Relaxed structures from a DFT study of O on S's site at the perfect screw dislocation in ZnS (F-43m)

They can include metastable forms and reference structures, such as a clean host or a free molecule. Learned potentials proposed many of the starting structures, and made any amorphous part.

The defect in the dipole's cell (OS287Zn288, charge -1, net moment 1 μB), relaxed in r2SCAN:
576
Lattice="20.1315 -18.6379 1.9058 19.5898 18.6379 -1.9058 0 0 15.2456" pbc="T T T"
S 11.769 8.877 -0.844
Zn 27.189 9.744 -0.745
S 16.173 5.772 -0.587
S 22.782 5.855 -0.559
S 24.983 8.977 -0.602
Zn 13.966 9.643 -0.605
Zn 18.365 6.577 -0.524
S 18.371 8.907 -0.495
Zn 20.561 9.71 -0.492
S 13.983 11.958 -0.486
S 20.555 12.041 -0.352
Zn 22.743 12.84 -0.41
Zn 16.151 12.775 -0.348
S 22.699 15.169 -0.179
S 16.126 15.097 -0.085
Zn 18.291 15.908 -0.077
S 1.883 -0.377 0.182
Zn 4.06 0.432 0.224
Zn 37.169 0.354 0.278
Zn 11.911 -2.746 0.383
S 34.99 -0.452 0.381
S 8.467 -0.348 0.409
S 4.036 2.756 0.445
Zn 32.726 3.439 0.645
Zn 6.225 3.545 0.615
Zn 30.56 0.311 0.689
S 6.232 5.87 0.661
S 30.524 2.667 0.832
S 32.719 5.783 0.788
S 29.898 -3.566 0.853
Zn 8.443 6.618 0.885
Zn 29.725 -5.834 0.991
Zn 28.303 6.611 1.011
Zn 10.669 9.669 1.041
Zn 9.794 -5.762 1.13
Zn 10.634 0.352 1.15
S 10.659 2.676 1.061
S 28.294 8.95 1.132
Zn 26.09 3.538 1.183
S 12.866 5.761 1.153
S 26.09 5.87 1.201
S 7.593 -6.555 1.317
S 28.299 -0.256 1.268
Zn 12.871 3.431 1.27
Zn 15.066 6.542 1.309
S 15.074 8.867 1.311
Zn 23.869 9.743 1.323
S 9.802 -3.429 1.362
S 17.285 2.679 1.428
S 23.893 2.758 1.384
S 19.476 5.816 1.385
Zn 21.67 6.616 1.352
S 21.674 8.948 1.403
Zn 17.26 9.674 1.414
S 15.12 -0.463 1.545
Zn 23.907 0.43 1.538
Zn 19.476 3.485 1.453
S 23.862 12.075 1.473
Zn 5.29 -2.66 1.647
Zn 28.152 -2.502 1.588
S 21.725 -0.378 1.648
Zn 17.305 0.351 1.613
S 17.261 12 1.551
Zn 19.441 12.807 1.572
S 19.403 15.134 1.808
Zn 21.58 15.942 1.761
Zn 31.798 -2.831 1.886
S 19.64 -3.513 1.994
S 26.157 -3.46 2.002
Zn 15.241 -2.768 2.043
Zn 21.821 -2.699 1.953
S 5.169 -0.354 2.111
Zn 0.766 0.397 2.111
S 38.308 -0.409 2.152
Zn 19.752 -15.153 2.327
S 17.521 -6.639 2.328
S 24.145 -6.562 2.325
Zn 19.712 -5.838 2.255
S 13.073 -3.562 2.293
Zn 33.845 0.308 2.336
Zn 7.338 0.454 2.318
S 17.562 -15.951 2.381
S 19.753 -12.82 2.427
Zn 21.948 -12.022 2.435
S 21.953 -9.689 2.411
Zn 17.532 -8.97 2.437
Zn 26.366 -5.8 2.419
Zn 15.332 -12.089 2.533
Zn 24.154 -8.895 2.477
Zn 13.105 -5.876 2.544
S 31.661 -0.498 2.538
S 33.836 2.659 2.525
S 7.338 2.769 2.532
S 15.334 -9.754 2.575
S 28.578 -9.692 2.682
Zn 31.614 6.58 2.72
Zn 29.425 3.476 2.774
S 9.55 5.81 2.823
Zn 10.907 -8.92 2.865
S 30.812 -6.662 2.934
Zn 9.543 3.481 2.922
S 29.409 5.818 2.89
S 10.903 -6.583 2.988
Zn 11.762 6.553 3.037
S 11.767 8.875 2.978
S 27.193 2.802 3.088
Zn 24.981 6.641 3.123
Zn 27.19 9.743 3.065
S 11.8 -0.523 3.204
Zn 27.162 0.491 3.197
S 13.974 2.641 3.207
S 16.173 5.771 3.228
S 22.783 5.854 3.249
S 24.984 8.974 3.206
Zn 13.964 9.645 3.208
Zn 32.993 -5.883 3.314
Zn 6.472 -5.783 3.256
Zn 16.17 3.439 3.318
Zn 22.782 3.523 3.291
Zn 18.365 6.576 3.289
S 18.37 8.906 3.319
Zn 20.56 9.71 3.321
S 13.97 11.962 3.323
Zn 8.585 -2.617 3.424
Zn 13.979 0.303 3.407
S 20.59 2.721 3.364
Zn 22.742 12.84 3.403
S 6.418 -3.446 3.505
S 18.427 -0.419 3.543
S 24.999 -0.335 3.469
Zn 20.61 0.393 3.536
S 20.554 12.04 3.463
Zn 16.143 12.773 3.466
S 22.695 15.168 3.639
S 33.008 -3.587 3.698
S 16.123 15.096 3.739
Zn 18.289 15.906 3.742
Zn 35.149 -2.768 3.755
S 22.897 -3.481 3.898
Zn 18.526 -2.738 3.877
Zn 25.05 -2.64 3.867
S 16.352 -3.551 3.963
S 1.884 -0.376 3.994
Zn 4.061 0.432 4.036
Zn 37.178 0.356 4.09
S 20.87 -15.913 4.22
S 20.821 -6.603 4.178
Zn 16.408 -5.873 4.229
Zn 23.018 -5.808 4.203
Zn 11.912 -2.746 4.195
S 34.998 -0.449 4.194
S 8.467 -0.348 4.221
Zn 16.441 -15.192 4.308
Zn 23.058 -15.112 4.26
S 23.059 -12.783 4.344
Zn 18.638 -12.064 4.34
S 18.641 -9.731 4.342
Zn 20.837 -8.934 4.309
S 4.037 2.756 4.256
S 16.442 -12.855 4.425
S 25.264 -9.661 4.403
S 14.218 -6.654 4.438
S 27.483 -6.55 4.389
Zn 6.226 3.544 4.427
Zn 25.258 -11.991 4.458
Zn 14.223 -8.983 4.494
Zn 30.557 0.326 4.521
Zn 32.727 3.445 4.46
S 6.232 5.869 4.472
Zn 27.477 -8.885 4.555
S 30.523 2.677 4.646
S 32.718 5.787 4.601
S 12.015 -9.72 4.74
S 29.858 -3.553 4.661
Zn 8.443 6.616 4.698
Zn 29.714 -5.827 4.81
Zn 28.304 6.613 4.824
Zn 9.795 -5.762 4.941
S 10.659 2.677 4.875
S 28.295 8.952 4.944
Zn 10.661 9.68 4.859
Zn 10.634 0.353 4.962
Zn 26.08 3.556 5.013
S 12.864 5.766 4.971
S 26.087 5.883 5.017
S 7.593 -6.556 5.128
S 28.296 -0.254 5.088
Zn 12.871 3.435 5.084
Zn 15.065 6.545 5.122
S 15.07 8.87 5.125
Zn 23.871 9.741 5.132
S 9.804 -3.429 5.173
S 17.288 2.676 5.239
S 23.886 2.766 5.199
S 19.48 5.812 5.195
Zn 21.673 6.613 5.163
S 21.677 8.945 5.213
Zn 17.258 9.675 5.227
Zn 19.48 3.481 5.265
S 23.865 12.073 5.282
S 15.123 -0.465 5.357
Zn 17.309 0.347 5.427
Zn 23.888 0.442 5.369
S 17.253 12.001 5.365
Zn 19.434 12.807 5.385
Zn 5.287 -2.66 5.461
Zn 28.156 -2.496 5.524
S 21.712 -0.377 5.461
S 19.39 15.133 5.631
Zn 21.568 15.941 5.578
Zn 31.771 -2.813 5.686
S 19.616 -3.518 5.806
S 26.142 -3.458 5.823
Zn 21.786 -2.698 5.776
Zn 15.246 -2.77 5.854
S 5.168 -0.353 5.925
Zn 0.768 0.396 5.923
S 38.31 -0.409 5.966
Zn 19.754 -15.152 6.139
S 17.514 -6.642 6.14
S 24.135 -6.564 6.139
Zn 19.704 -5.842 6.069
S 13.076 -3.562 6.104
Zn 33.839 0.308 6.148
Zn 7.338 0.456 6.131
S 17.564 -15.949 6.192
S 19.753 -12.82 6.239
Zn 21.948 -12.023 6.248
S 21.95 -9.691 6.224
Zn 17.529 -8.971 6.25
Zn 26.352 -5.799 6.249
Zn 15.331 -12.087 6.347
Zn 24.151 -8.897 6.292
S 33.835 2.658 6.336
S 7.338 2.772 6.345
S 15.331 -9.753 6.387
Zn 13.106 -5.876 6.356
S 31.654 -0.496 6.356
S 28.576 -9.695 6.496
Zn 31.613 6.581 6.534
Zn 29.418 3.478 6.593
S 9.549 5.816 6.638
Zn 10.908 -8.919 6.677
Zn 9.544 3.486 6.735
S 29.408 5.821 6.702
S 10.904 -6.582 6.799
S 30.798 -6.649 6.751
S 11.756 8.896 6.8
S 27.188 2.802 6.901
Zn 11.758 6.571 6.852
Zn 24.979 6.647 6.941
Zn 27.191 9.744 6.877
S 11.801 -0.524 7.015
Zn 27.163 0.485 7.038
S 13.976 2.639 7.016
S 16.175 5.77 7.037
S 24.984 8.979 7.02
Zn 13.959 9.652 7.022
Zn 32.982 -5.881 7.126
Zn 6.474 -5.784 7.067
Zn 16.172 3.439 7.128
Zn 22.782 3.523 7.113
S 22.783 5.855 7.064
Zn 18.368 6.574 7.098
S 18.374 8.904 7.127
Zn 20.563 9.708 7.13
S 13.958 11.969 7.136
Zn 8.587 -2.617 7.235
Zn 13.98 0.301 7.217
S 20.591 2.72 7.179
Zn 22.745 12.838 7.212
S 6.42 -3.446 7.315
S 24.988 -0.332 7.278
S 20.557 12.037 7.269
Zn 16.132 12.777 7.279
S 18.429 -0.42 7.359
Zn 20.614 0.392 7.36
S 22.699 15.167 7.446
S 32.979 -3.585 7.5
Zn 35.125 -2.77 7.573
S 16.078 15.096 7.571
Zn 18.252 15.902 7.562
S 22.872 -3.481 7.704
Zn 18.526 -2.738 7.7
Zn 25.032 -2.638 7.686
S 16.351 -3.551 7.779
S 1.881 -0.377 7.809
Zn 4.059 0.433 7.849
Zn 37.174 0.354 7.901
S 20.871 -15.914 8.032
S 20.814 -6.606 7.99
Zn 16.407 -5.873 8.043
Zn 23.011 -5.804 8.02
Zn 11.914 -2.746 8.006
S 34.994 -0.449 8.004
S 8.467 -0.348 8.033
Zn 16.44 -15.193 8.119
Zn 23.059 -15.113 8.072
Zn 20.836 -8.936 8.123
S 4.037 2.758 8.07
S 16.442 -12.856 8.237
S 23.06 -12.784 8.156
Zn 18.638 -12.065 8.152
S 18.639 -9.732 8.154
S 25.263 -9.663 8.214
S 27.479 -6.552 8.199
Zn 6.226 3.55 8.239
Zn 25.258 -11.991 8.269
Zn 14.223 -8.982 8.307
S 14.217 -6.654 8.25
Zn 32.722 3.441 8.272
S 6.235 5.875 8.285
Zn 27.474 -8.879 8.367
Zn 30.499 0.312 8.352
S 32.718 5.786 8.412
S 29.769 -3.511 8.515
S 30.521 2.672 8.457
Zn 8.444 6.63 8.512
S 12.014 -9.719 8.553
Zn 29.705 -5.782 8.623
Zn 28.304 6.614 8.637
S 10.659 2.678 8.685
Zn 10.65 9.729 8.679
Zn 9.796 -5.761 8.752
Zn 10.635 0.353 8.773
Zn 26.082 3.556 8.828
S 12.867 5.763 8.774
S 26.087 5.885 8.83
S 28.295 8.953 8.756
S 7.595 -6.555 8.939
S 28.282 -0.316 8.882
Zn 12.872 3.433 8.892
Zn 15.067 6.545 8.93
S 15.075 8.87 8.93
Zn 23.871 9.742 8.945
S 9.805 -3.429 8.984
S 23.891 2.761 9.015
S 19.479 5.814 9.007
Zn 21.672 6.615 8.976
S 21.677 8.947 9.025
Zn 17.262 9.673 9.034
S 17.288 2.677 9.051
Zn 19.479 3.483 9.078
S 23.865 12.074 9.094
S 15.123 -0.465 9.169
Zn 17.308 0.348 9.239
Zn 23.909 0.431 9.2
S 17.26 11.999 9.167
Zn 19.44 12.805 9.191
Zn 5.29 -2.66 9.27
S 21.723 -0.377 9.281
S 19.398 15.131 9.427
Zn 21.574 15.941 9.381
Zn 31.731 -2.843 9.476
S 19.627 -3.515 9.626
S 26.083 -3.482 9.595
Zn 21.806 -2.699 9.604
Zn 15.245 -2.769 9.668
S 5.169 -0.353 9.736
Zn 0.76 0.394 9.737
Zn 28.201 -2.55 9.797
S 38.299 -0.412 9.78
S 24.126 -6.575 9.95
Zn 19.706 -5.839 9.884
S 13.075 -3.561 9.917
Zn 7.338 0.456 9.941
S 17.564 -15.95 10.003
Zn 19.754 -15.154 9.951
S 21.949 -9.695 10.036
S 17.516 -6.641 9.953
Zn 33.833 0.307 9.955
S 19.753 -12.822 10.051
Zn 21.948 -12.024 10.06
Zn 17.53 -8.971 10.062
Zn 24.15 -8.9 10.105
Zn 26.338 -5.781 10.051
S 33.837 2.658 10.146
Zn 15.331 -12.088 10.159
S 15.332 -9.754 10.2
Zn 13.106 -5.876 10.168
S 31.656 -0.5 10.157
S 7.339 2.772 10.155
S 28.577 -9.68 10.308
Zn 31.615 6.581 10.345
Zn 29.422 3.479 10.399
S 9.551 5.816 10.446
Zn 10.909 -8.918 10.489
Zn 9.544 3.486 10.545
S 29.411 5.823 10.514
S 10.904 -6.582 10.612
S 30.773 -6.593 10.584
S 11.769 8.886 10.587
S 27.196 2.803 10.712
Zn 11.763 6.564 10.653
Zn 27.19 9.744 10.69
S 11.801 -0.524 10.826
Zn 27.212 0.483 10.808
S 13.975 2.64 10.827
S 16.175 5.771 10.848
Zn 24.98 6.646 10.754
S 24.984 8.979 10.833
Zn 13.966 9.655 10.825
Zn 32.969 -5.867 10.938
Zn 6.475 -5.783 10.878
Zn 16.171 3.44 10.939
Zn 22.782 3.525 10.921
S 22.783 5.857 10.876
Zn 18.367 6.576 10.91
S 18.373 8.906 10.938
Zn 20.563 9.709 10.942
S 13.972 11.97 10.935
Zn 8.587 -2.617 11.045
Zn 13.979 0.302 11.028
S 20.59 2.723 10.991
Zn 22.745 12.839 11.024
S 6.421 -3.446 11.126
S 25.03 -0.349 11.095
S 20.557 12.039 11.08
Zn 16.144 12.774 11.082
S 18.429 -0.418 11.171
Zn 20.613 0.394 11.169
S 32.862 -3.585 11.35
S 16.106 15.096 11.34
S 22.699 15.168 11.255
Zn 35.027 -2.784 11.402
Zn 18.274 15.905 11.353
S 22.902 -3.476 11.536
Zn 18.527 -2.737 11.512
Zn 25.088 -2.68 11.518
S 16.353 -3.55 11.591
S 1.882 -0.377 11.618
Zn 37.157 0.345 11.715
Zn 4.059 0.434 11.659
S 20.87 -15.914 11.845
S 20.82 -6.603 11.804
Zn 23.018 -5.799 11.83
Zn 11.913 -2.746 11.818
S 34.973 -0.458 11.819
S 8.467 -0.348 11.843
Zn 16.441 -15.194 11.93
Zn 23.059 -15.107 11.884
Zn 20.839 -8.933 11.934
Zn 16.408 -5.872 11.855
S 4.037 2.758 11.88
S 16.444 -12.856 12.048
S 23.067 -12.776 11.968
Zn 18.639 -12.064 11.963
S 18.642 -9.731 11.966
S 25.285 -9.641 12.025
S 27.532 -6.487 11.993
Zn 6.226 3.55 12.049
Zn 25.266 -11.973 12.081
Zn 14.224 -8.982 12.119
S 14.218 -6.654 12.062
Zn 30.562 0.338 12.141
Zn 32.735 3.446 12.084
S 6.235 5.875 12.095
Zn 27.498 -8.822 12.175
S 32.722 5.789 12.224
S 30.534 2.685 12.267
Zn 8.444 6.63 12.317
S 12.016 -9.718 12.365
Zn 28.427 -2.662 12.387
Zn 28.304 6.612 12.448
Zn 29.764 -5.609 12.464
S 10.659 2.677 12.495
Zn 10.67 9.693 12.467
Zn 9.796 -5.761 12.564
Zn 10.634 0.353 12.584
Zn 26.086 3.55 12.634
S 12.867 5.763 12.583
S 26.089 5.88 12.643
S 28.295 8.952 12.568
S 28.35 -0.317 12.665
Zn 12.872 3.433 12.703
Zn 15.066 6.546 12.74
S 15.074 8.871 12.739
S 7.594 -6.555 12.751
O 29.918 -3.739 12.782
S 9.804 -3.429 12.796
S 23.892 2.761 12.823
S 19.478 5.816 12.819
Zn 21.671 6.616 12.788
S 21.675 8.948 12.838
Zn 17.261 9.675 12.846
Zn 23.87 9.743 12.757
S 17.286 2.679 12.862
Zn 19.478 3.485 12.888
S 23.864 12.075 12.906
S 15.122 -0.464 12.98
Zn 17.306 0.35 13.05
Zn 23.913 0.431 12.975
S 17.261 12.002 12.978
Zn 19.441 12.808 13.002
Zn 5.29 -2.66 13.081
S 21.726 -0.374 13.089
S 19.399 15.134 13.233
Zn 21.576 15.942 13.191
S 19.629 -3.513 13.438
S 26.329 -3.413 13.394
Zn 31.548 -2.967 13.394
Zn 21.804 -2.696 13.41
Zn 15.244 -2.768 13.479
S 5.169 -0.353 13.546
Zn 0.761 0.395 13.545
S 38.302 -0.411 13.587
Zn 19.709 -5.838 13.694
S 13.075 -3.561 13.729
S 17.558 -15.957 13.815
Zn 19.749 -15.155 13.762
S 21.961 -9.685 13.845
S 17.519 -6.639 13.765
S 24.162 -6.549 13.754
Zn 26.371 -5.727 13.827
Zn 33.804 0.267 13.771
Zn 7.338 0.456 13.752
S 19.755 -12.821 13.861
Zn 21.951 -12.018 13.869
Zn 17.532 -8.969 13.873
Zn 24.164 -8.881 13.908
Zn 15.335 -12.086 13.97
S 15.335 -9.752 14.011
Zn 13.106 -5.876 13.98
S 31.623 -0.561 13.971
S 33.826 2.632 13.959
S 7.338 2.772 13.966
S 28.583 -9.68 14.112
Zn 29.422 3.472 14.209
Zn 31.613 6.579 14.156
Zn 10.908 -8.919 14.3
S 9.55 5.814 14.255
S 29.409 5.816 14.325
S 10.903 -6.582 14.424
S 30.829 -6.643 14.36
Zn 9.543 3.484 14.355
S 27.202 2.766 14.509
Zn 11.763 6.556 14.466
S 11.799 -0.524 14.637
Zn 27.207 0.431 14.574
S 13.974 2.64 14.638
Zn 24.98 6.645 14.564
Zn 6.474 -5.783 14.69
Zn 16.169 3.441 14.75
Zn 22.782 3.523 14.728
Zn 33.003 -5.882 14.76
Zn 13.978 0.302 14.839
S 20.589 2.724 14.802
S 6.42 -3.446 14.937
Zn 8.586 -2.617 14.857
S 25.021 -0.342 14.89
S 18.428 -0.417 14.981
Zn 20.613 0.396 14.974
S 32.997 -3.589 15.118
Zn 35.132 -2.771 15.18
Zn 25.123 -2.662 15.222
S 22.941 -3.474 15.321
Zn 18.526 -2.735 15.322
S 16.352 -3.549 15.402
S 20.831 -6.599 15.611
Zn 23.03 -5.8 15.63
S 20.868 -15.914 15.654
Zn 16.429 -15.205 15.742
Zn 23.057 -15.111 15.694
Zn 20.842 -8.932 15.741
Zn 16.408 -5.871 15.665
S 23.061 -12.781 15.778
Zn 18.637 -12.067 15.773
S 18.645 -9.732 15.775
S 25.269 -9.657 15.835
S 27.491 -6.541 15.806
S 16.441 -12.864 15.859
Zn 25.259 -11.987 15.891
Zn 14.223 -8.982 15.93
S 14.218 -6.654 15.873
Zn 27.48 -8.871 15.983
S 12.015 -9.72 16.175
